the reaction NiCp(NO)* → Ni(Cp)* + NO* on Si-terminated NiSi2(111) precovered with 7.8 H per nm² (1.15 nm² surface supercell) was studied in harmonic transition-state theory on RPBE//rev-vdW-DF2 (remark: the layer rearranges into a higher form than its reference, and a lower one may exist; may be too fast, as any rise to the separated fragments isn't counted; the reactant is unbound in this method, so this means little), where its log10(kf/s⁻¹) at 200 °C equals 6.6, its log10(kf/s⁻¹) at 300 °C equals 7.6 and its log10(kf/s⁻¹) at 400 °C equals 8.4. Within PBEsol on rescaled r²SCAN geometries, a substrate-free layer, 1.14 nm thick, parallel to the (110) plane of Cu in Fm-3m (9 atomic layers thick, top surface covered by an ordered hydrogen overlayer at 5.5 atoms nm⁻²) is found to have a Fermi-level DOS normalized per conductor atom of 0.332 states/(eV atom). Within HSE06 on r²SCAN+rVV10 geometries, HfO2 in the monoclinic P21/c phase with Y on 12.5% of the cation sites, charge-compensating O vacancies on 3.12% of the O sites and the dopants clustered together on neighbouring sites (unstrained Hf28Y4O62 supercell) (remark: not checked against measurements) is found to have a ΔE vs. Pca2_1 of -52.8 meV per formula unit. Ca on Hf's site next to a vacancy of O in monoclinic HfO2 in P21/c (charge -1, spin 1/2, on the O site with 3 Hf at a mean 2.08 Å, about C1 symmetry, nucleus: Hf with 7 O at 2.04 to 2.25 Å, 3.38 Å from the atom with the most spin) was studied in r²SCAN on HSE06 geometries, where its atomic spin population (Voronoi partitioning) equals 0.007 electrons. Within DFT-r2SCAN, an O atom (bonded to 3 Ga; 2.66 Å from the defect) at an O vacancy with one H 2.4 Å away (charge -1; as H on metal; the missing O was bonded to 4 Ga; the metals nearest to the vacant site are Ga at 1.2 Å, Ga at 1.5 Å, Ga at 3.2 Å, Ga at 3.4 Å and Ga at 3.4 Å) in amorphous Ga2O3 (remark: such values missed their lab check; a learned potential made the glass; metals trap two of the electrons) is found to have a ¹⁷O quadrupole coupling C_Q (eQV_zz/h) of 6.20 MHz and a quadrupolar asymmetry of 0.19. N on O's site next to N on O's site in θ-Al2O3 in C2/m (charge -1, spin 1/2, on the O site with 3 Al at a mean 1.79 Å and the O site with 3 Al at a mean 1.79 Å, about C2h symmetry, nucleus: Al with 3 O at 1.77 to 1.80 Å and 1 N at 1.78 Å, 1.78 Å from the atom with the most spin, mean of 4 alike) was studied in DFT-HSE06 (remark: this charge is never the stable one; the isotropic part lacks core polarization), where its ²⁷Al isotropic hyperfine coupling constant equals -22.0 MHz and its b(²⁷Al) = (A∥ − A_iso)/2 equals -0.93 MHz. Within DFT-HSE06, a regular Si-Si bond with added 2 H near the interface of SiO2 on relaxed Si0.5Ge0.5(001) (0.7 Å into the Si0.5Ge0.5 from interface 2) (remark: one site in one model; one charge is only metastable; the passivant doesn't stay bonded at the defect; this method missed its lab check) is found to have a defect transition level (+2/+1) above EV of Si0.5Ge0.5 of -0.13 eV and a defect transition level (+2/0) above EV of Si0.5Ge0.5 of -1.23 eV. Within harmonic transition-state theory on RPBE//rev-vdW-DF2, the loss of one H atom from adsorbed AlHCl to the Al/Ru-terminated RuAl(110) surface, leaving AlCl* and H* is found to have a log10(kf/s⁻¹) at 200 °C of 12.0, a log10(kf/s⁻¹) at 300 °C of 12.2 and a log10(kf/s⁻¹) at 400 °C of 12.4. Within rev-vdW-DF2, Mg4 adsorbed on clean wurtzite ZnO(10-10) (before reaction with the surface) (remark: the same calculation in r2SCAN+rVV10 missed its lab check; rests on an intact structure that is metastable against reacting with the surface; the flat form isn't level) is found to have an E_upright/heaped − E_flat of 0.21 eV. Within r²SCAN ΔSCF on HSE06 geometries, a Zr atom (bonded to 6 O at 1.99 to 2.61 Å and 1 Cl at 3.13 Å; bonded to the added Cl; 1.5 Å into the orthorhombic Hf0.5Zr0.5O2 from the interface) at an O vacancy with added Cl (charge +3; 0.5 Å into the amorphous SiO2 from the interface) in a stack of layer of (100)-oriented o-Hf0.5Zr0.5O2 with an amorphous SiO2 underlayer (remark: atoms' shifts narrowly missed their lab check; one small model of the interface; the alloy is an ordered stand-in) is found to have a defect-induced shift in the Zr 3d binding energy of the same atom of 0.67 eV. The etch step *LaBr2 + HBr(g) → *LaBr2-Br + H (on 1 O), where Br is shared with La (HBr splitting its H-Br bond; once the site has reacted with 2 HBr) on unpassivated hexagonal La2O3(0001) (1.20 nm² supercell) was studied in r²SCAN+rVV10 (remark: the saddle may be that of another motion), where its La-Br distance at the transition state (a bond that the reaction forms) equals 5.58 Å and its scissile Br–H bond length in the transition structure equals 1.42 Å. The band of the antisymmetric N-H stretch of hydrogen-bonded NH2 bonded to Ru and Si (one mode per cell) at the reacting site after the step Ru(chd)(CO)3 → Ru(chd)(CO)2* + CO (chd = 1,3-cyclohexadiene) on β-Si3N4(0001) with NH2 and NH coverages of 6.0 and 6.0 nm⁻² (1.5 nm² supercell) was studied in r²SCAN+rVV10 (remark: such values missed their lab check in r2SCAN+rVV10; the product may have lower forms), where its wave number (harmonic) equals 3480 cm^-1 and its ω_harm (D in place of H) equals 2552 cm^-1. The reaction Si-Si + H2 → Si-H + H-Si of one molecule with one Si-Si bond in amorphous hydrogenated silicon-rich nitride (SiN:H) with 13 atomic percent hydrogen (simulation cell Si52N56H16) (for one 2.37 Å bond taken as typical, with Si (coordinated to 2 N and 2 Si, at 105°, 115° and 124° to the bond) displaced from the attacked Si (coordinated to 1 H, 2 N and 1 Si)) was studied in PBE0-D3(BJ) on r²SCAN+rVV10 geometries (remark: the glass is a bond-switching model; the highest of 2 saddles; a higher saddle may lie on the way), where its calculated Γ-point band gap of the cell at the transition state equals 3.25 eV. Within r²SCAN+rVV10, the band of the bend of OH bonded to Ga (mixed with the bend of OH bonded to Ga and Hf; the lower in wavenumber of 2 such; one mode per cell) at the reacting site after the step O-HfCl3* + H2O → O-HfCl2(OH)* + HCl (earlier: HfCl4 binds at O-H and loses Cl as HCl) on amorphous InGaZnO4 with 6.9 OH per nm² (1.2 nm² cell) (remark: not checked against measurements; one small patch, and a learned potential made the glass; other bonds also changed, which the equation doesn't show; the product may have lower forms) is found to have an IR band intensity per simulation cell (electric field along the surface normal) of 0.3 km/mol. Sc-doped antipolar orthorhombic Pbca HfO2 with 12.5% Sc on the cation sites and 3.12% charge-compensating O vacancies on the O sites (εxx = εyy = 0% referred to the polar phase's (111) plane, this phase's own lowest-energy orientation, one SQS realization, Hf28Sc4O62) was studied in HSE06 on r²SCAN+rVV10 geometries (remark: not checked against measurements), where its calculated electronic band gap (counting any defect levels) equals 5.4 eV. A defect pair of a nitrogen self-interstitial and sulfur substituting for nitrogen (N(i)–S(N)) in wurtzite AlN in P63mc (Cs-symmetric defect, net charge 0) was studied in RPBE at r²SCAN's lattice, where its S-N bond distance at the defect in the 72-site cell with one k-point equals 1.698 Å. Within DD-r²SCAN + one-dimensional multiphonon theory with HSE06 coupling, Mn on Y's site in cubic Y2O3 in Ia-3 (on the Y site with 6 O neighbours at a mean 2.28 Å, net spin 4 μB at charge +2 and 3 μB at charge +1) (remark: the same atoms are lower as another defect; the host also self-traps holes; from an extrapolated curve; such values missed their lab check badly, and real capture can be far faster) is found to have a hole-capture cross section of the +1 charge state at 300 K, direct multiphonon process of 5.5e-19 cm². the reaction Ru(CH2CHCHCH2)(PhEt)* → Ru(CH2CHCHCH2)* + PhEt* on Ru(10-15) precovered with 11.8 H per nm² (1.69 nm² cell, PhEt: ethylbenzene) was studied in r²SCAN+rVV10//rev-vdW-DF2 (remark: the same calculation in rev-vdW-DF2 missed its lab check on clean surfaces' barriers), where its transition-state energy referenced to the vapour-phase reactant equals -3.31 eV. A Zn atom (bonded to 4 O; 3.29 Å from the defect) at interstitial H (charge +1; as a hydroxyl; nearest metals Zn at 2.3 Å, Zn at 2.5 Å, In at 2.7 Å, In at 2.7 Å and In at 2.7 Å) in non-crystalline In-Zn oxide of metal composition In:Zn = 1:2 was studied in LAK on r²SCAN geometries (remark: such values missed their lab check; a learned potential made the glass; the sign means little, as η is near 1), where its ⁶⁷Zn NQCC (C_Q) equals -18.2 MHz. Within DFT-HSE06, N on O's site next to Nb on Zr's site in monoclinic ZrO2 in P21/c (in its lowest form at each charge) (remark: the pair may not be bound; the supercell may bias an open shell's anisotropy; not checked against measurements) is found to have a dE_f/dε_∥ ((001) biaxial strain, tension positive, charge state -2, EF = E_VBM) of -132 meV/% and a strain coefficient of the formation energy for uniaxial stress along [100], tension positive, charge state q = -2, EF = VBM of -99 meV/%. A Ga atom (bonded to 5 O; to 4 O without the defect; 3.55 Å from the defect) at an O vacancy holding two H (charge 0; as two H on metals; the missing O was bonded to 2 Ga and 1 Zn; nearest metals Ga at 2.0 Å, Zn at 2.0 Å, Ga at 2.3 Å, Ga at 3.2 Å and Ga at 3.2 Å) in non-crystalline Ga-Zn oxide of metal composition Ga:Zn = 2:1 was studied in LAK on r²SCAN geometries (remark: such values missed their lab check; a learned potential made the glass), where its ⁷¹Ga QCC (C_Q) equals -19.8 MHz. A Ga atom (with a share of the trapped electrons; neighbours O at 1.84, 1.86 and 1.87 Å; nearest metal In at 2.58 Å; 1.82 Å from the defect) at an O vacancy holding one H (charge -1; as H on metal; the missing O was bonded to 1 In and 2 Ga; nearest metals Ga at 1.8 Å, In at 2.1 Å, Ga at 2.1 Å, Ga at 3.4 Å and Ga at 3.6 Å) in non-crystalline In-Ga oxide of metal composition In:Ga = 1:5 was studied in HSE06 on r²SCAN geometries (remark: such values missed their lab check; a learned potential made the glass; metals trap two of the electrons, and in HSE06 such forms are almost never as stable as charge +1), where its ⁷¹Ga QCC (C_Q) equals 20.7 MHz and its quadrupolar asymmetry equals 0.67. Within RPBE//rev-vdW-DF2, NbBr5* → NbBr4* + Br* on NbSi2(10-12), Si-terminated, 3.3 N(CH3)2 nm⁻² precoverage (1.53 nm² surface supercell) (remark: the saddle has no imaginary mode on a rigid slab; the search may have missed a lower arrangement of the layer) is found to have a transition-state energy referenced to the vapour-phase reactant of 0.63 eV and a transition-state destabilization relative to the clean surface, both energies referenced to the gas (positive = less stable) of 1.59 eV. Within transition-state theory on rev-vdW-DF2//r²SCAN+rVV10, the etch step (*Ge)2(*GeBr)GeBr + HCl(g) → (*Ge)2GeBrCl + *GeHBr (HCl breaking the Ge-Ge dimer bond) on germanium (100) surface in the 2×1 reconstruction with one bromine atom at each end of every dimer (1.28 nm² supercell) (remark: r2SCAN+rVV10 missed its lab check on barriers) is found to have a log10 of the reaction rate per free site in s⁻¹ from the gas phase at 1 Torr and 25 °C of -22.0, a log10 of the reaction rate per free site in s⁻¹ from the gas phase at 1 Torr and 250 °C of -11.3, a log10 of the reaction rate per free site in s⁻¹ from the gas phase at 1 Torr and 600 °C of -5.4, a log10 k (k in s⁻¹, reaction from the adsorbed state, 25 °C) of -16.0 and a log10 k (k in s⁻¹, reaction from the adsorbed state, 250 °C) of -4.3. A substrate-free layer, 5.12 nm thick, parallel to the (111) plane of Ir in Fm-3m (23-layer slab) was studied in RPBE on rescaled r²SCAN geometries, where its DOS at EF equals 1.03 states/(eV atom). A defect pair of yttrium substituting for zirconium and fluorine substituting for oxygen (Y(Zr)–F(O)) in HfO4Zr in Pc (polar orthorhombic phase, Hf and Zr in alternate (001) planes, charge -1, spin 1/2, on the O site with 1 Hf and 2 Zr at a mean 2.11 Å, about C1 symmetry, nucleus: Hf with 7 O at 2.06 to 2.23 Å, 3.39 Å from the atom with the most spin) was studied in DFT-HSE06 (remark: hardly checked against measurements for such a metal; this charge is never the stable one; the isotropic part lacks core polarization), where its ¹⁷⁷Hf HFC principal value Aii (lowest in magnitude) equals 24.1 MHz, its hafnium-177 hyperfine interaction tensor eigenvalue with the middle absolute value equals 26.3 MHz and its ¹⁷⁷Hf A-tensor eigenvalue of largest magnitude equals 26.7 MHz. Within r²SCAN-D4/SMD//B3LYP-D4, the breaking of the Si-O bond in a cluster model of SiO2, Si(OH)2F-OSiH3, on reaction with HF in the aqueous phase (associative attack at 1 molar etchant, with 6 more water molecules included explicitly) (remark: this method missed its lab check) is found to have a reactant-complex free energy at 25 °C, referenced to the free reactants of 5.3 kJ mol⁻¹, a ΔG_TS1 relative to the sum of the isolated reactants (Si–F bond making, T = 25 °C) of 27.9 kJ mol⁻¹, a relative free energy ΔG of the adduct IM1 at 25 °C (separated reactants taken as zero) of 7.8 kJ mol⁻¹, a relative Gibbs energy of TS2 (hydrogen transfer, 25 °C, separated reactants as zero) of 28.7 kJ mol⁻¹, a Gibbs energy ΔG of the 2nd intermediate (addition complex) relative to the infinitely separated reactants at 25 °C of 26.8 kJ mol⁻¹ and a Gibbs free energy change from the isolated reactants to transition state 3 (silicon–oxygen bond scission) at 25 °C of 32.4 kJ mol⁻¹. barium-doped Hf0.5Zr0.5O2, monoclinic P21/c polymorph, 6.25% cation-site substitution, 3.12% of O sites vacant as compensation (εxx = εyy = 0% referred to the polar phase's (111) plane, this phase's own lowest-energy orientation, one SQS realization, Hf15Zr15Ba2O62) was studied in r²SCAN+rVV10, where its mean Born charge of barium equals 2.88 e, its mean Born charge of hafnium equals 5.20 e, its mean Born charge of zirconium equals 5.23 e and its mean Born charge of oxygen equals -2.62 e. Within rev-vdW-DF2, the reaction SiH3Cl* → SiH2Cl* + H* on Ru/Si-terminated CsCl-type RuSi(110) precovered with 2.1 tmm per nm² (0.97 nm² cell, tmm: trimethylenemethane) (remark: this method missed its lab check on clean surfaces' barriers) is found to have a reverse barrier referenced to the products adsorbed separately of 0.47 eV and a transition-state energy referenced to the vapour-phase reactant of -1.45 eV. A Ga atom (bonded to 3 N at 2.05 to 2.08 Å and 1 Hf at 2.96 Å; 3.8 Å from the defect's centre; 0.6 Å into the GaN from the interface at the Ga face (0001) of GaN) at an O vacancy (charge 0; 2.5 Å into the amorphous HfO2 from the interface at the Ga face (0001) of GaN) in a stack of HfO2 layer on the (0001) surface of GaN was studied in r²SCAN ΔSCF on HSE06 geometries (remark: atoms' shifts narrowly missed their lab check; one small model of the interface; atoms move off their sites), where its Ga 2p binding energy minus its average over interior sites of the GaN without the defect equals -1.06 eV. Within DD-r²SCAN, a defect pair of boron substituting for silicon and aluminum substituting for silicon (B(Si)–Al(Si)) in 3C-CSi in F-43m (lowest-energy configuration for each charge state) (remark: not checked against measurements) is found to have a lowest eigenvalue of the elastic dipole tensor in charge state 0 (positive for lattice expansion) of -5.7 eV, an intermediate eigenvalue of the elastic dipole tensor in charge state 0 (positive for lattice expansion) of -0.3 eV and a highest principal component of the elastic dipole tensor, P_max (charge state 0, positive for expansion of the host) of 1.0 eV. Within a collision-limit estimate on PBE0-D3(BJ), the gas-phase reaction Cr(CO)5(NH3) → Cr(CO)4(NH3) + CO (remark: not checked against measurements) is found to have an upper-limit estimate of log10(k∞ / s⁻¹) at T = 200 °C of 0.8, an upper-limit estimate of log10(k∞ / s⁻¹) at T = 300 °C of 3.9 and an upper-limit estimate of log10(k∞ / s⁻¹) at T = 400 °C of 6.1.